ZrAuGe2 in P4/nmm, no. 129 / r2SCAN / quadrupole coupling size (Au): 84.1 MHz / highest NQR line (Au): 42.1 MHz